DFT results

## orthorhombic SnSi$_5$ (010) surface (space group Imm2), 5.9 Å film, hydrogen-capped
PBEsol results
ionization energy: 4.34 eV

## orthorhombic NbTaO$_5$ (space group Pmn2$_1$), phosphorus replacing oxygen ($\mathrm{P_{O}}$) (next to 2 Nb and 1 Ta), 1 in 20
PBE results
net spin moment of the cell: 1 μB
largest spin moment on one atom: 0.371 μB

## tetragonal ordered Zr$_{0.5}$Hf$_{0.5}$O$_2$ (100) surface (space group I-4m2), 8.1 Å film
HSE06@PBE results
calculated band gap: 5.86 eV

## hexagonal Mg$_2$PCl (11-20) surface (space group P-6m2), 6.7 Å film
PBEsol results
mean distance to the nearest neighbour: 2.531 Å
distance between the film's outermost nuclei: 4.734 Å
shortest distance between two atoms: 2.445 Å

## rhombohedral Ag$_2$ReCl$_6$ (space group R-3)
rev-vdW-DF2 results
largest spin moment on one atom: 2.260 μB

## triclinic Hg$_3$Cd$_3$Se$_2$Te$_4$ (space group P1), iodine replacing selenium ($\mathrm{I_{Se}}$) (site 1 of 2), 1 in 4
PET-OMat-S (machine-learned potential) results
substitution energy: 0.07 eV

## delafossite CoPtO$_2$ (11-20) surface, 4.2 Å film
PBEsol results
density of states within about 0.2 eV of the Fermi level: 0.942 states/eV per atom
spin polarisation near the Fermi level: -21.63 %
largest spin moment on one atom: 1.566 μB

## trigonal Ga$_2$AlAs$_3$ (space group P3m1)
HSE06@PBE results
calculated smallest direct gap: 1.542 eV

## tetragonal CaLi$_2$Si (110) surface (space group P4/mmm), 5.0 Å film
PBEsol+D3(BJ) results
remark: doubtful: it includes the strain energy of another functional's geometry
surface energy: 0.72 J/m²

## monoclinic zinc tin trioxide (space group C2/m)
rigid-ion Morse (force field) results
bulk modulus: 150 GPa

## tetragonal Ag$_3$Pd (100) surface (space group I4/mmm), 6.2 Å film
PBE results
surface energy: 0.99 J/m²

## Cd2Zn3Se2Te3 (space group R3m), (11-20) surface, 6.6 Å film
PBE results
ionization energy: 5.45 eV

## trigonal MoSeTe (space group P-3m1), 2D slab, 4 layers
PBE+D3(BJ) results
ionization energy: 4.11 eV

## rhombohedral YScLaSbO$_6$ (space group R3)
LDA results
remark: doubtful: it includes the strain energy of another functional's geometry
energy of mixing from LaScY2O6 and LaScSb2O6 in the R3 structure: 40.47 meV/atom

## orthorhombic Be$_8$SbTe$_7$ (space group Fmm2), close pair
PBE results
remark: doubtful: it includes the strain energy of another functional's geometry
interaction energy of the pair (negative for attraction): -0.063 eV

## BiTeCl (space group P63mc), sheet, 2 layers
PBE+D3 results
remark: doubtful
ionization energy: 5.13 eV

## tetragonal FeNiCo$_2$ (space group P4/mmm)
PBE results
volume: 11.1 Å³ per atom

## low quartz (silicon(IV) oxide), (0001) facet, 9.1 Å film
PBE results
ionization energy: 8.37 eV
observed: SiO2 (amorphous): ionisation energy = 9.4 eV

## B2 MnNi, platinum replacing nickel ($\mathrm{Pt_{Ni}}$), 25% Pt
r2SCAN results
density of states within about 0.4 eV of the Fermi level: 0.406 states/eV per atom
spin polarisation near the Fermi level: -30.91 %
net spin moment of the cell: 18.92 μB
largest spin moment on one atom: 3.911 μB

## trigonal ordered Mg$_{0.5}$Zn$_{0.5}$Te (11-20) surface (space group P3m1), 8.8 Å film
PBE+D3(BJ) results
remark: doubtful: it includes the strain energy of another functional's geometry
surface energy: 0.41 J/m²

## trigonal ordered Hf$_{0.5}$Ti$_{0.5}$S$_2$ (space group P-3m1), tin replacing titanium ($\mathrm{Sn_{Ti}}$), 1 in 4
PBEsol results
remark: doubtful: it includes the strain energy of another functional's geometry
substitution energy: 3.56 eV

## NbP (space group I41md), (110) surface, 5.9 Å film
PW91 results
work function: 3.83 eV

## monoclinic HfTeS$_2$ (space group P2$_1$/m), neutral tellurium monovacancy ($\mathrm{V_{Te}}$), 32-atom cell, from the pure elements
PBE+D3(BJ) results
formation energy: 0.06 eV

## trigonal SnGe$_2$SeTe$_2$ (11-20) surface (space group P3m1), 8.3 Å film
HSE06 results
calculated smallest direct gap: 1.006 eV